LDA gives scandium aluminum nitride (Sc$_3$AlN$_4$) (#47) (+1.5% (100) biaxial strain) a lowest zone-center optical phonon frequency (negative if imaginary) of -46.07 cm-1.

PBE gives a sheet of NbMoS$_3$Se (uniaxial strain of -1.5% parallel to the shortest primitive vector) a lattice parameter a of 3.264 Å, a cell parameter along the b axis of 5.760 Å, an average nearest-neighbor distance ⟨d$_{NN}$⟩ of 2.450 Å, a separation of the outermost nuclei along the surface normal of 3.281 Å, a minimum first-shell coordination distance d$_{min}$ of Nb of 2.452 Å and a maximum distance from Nb to its first-shell neighbors of 2.623 Å.